Within PBEsol, a (110) surface slab of HfPd2In (about 10 Å thick, with Sn for the outermost In) is found to have a vacuum work function of 4.2 eV.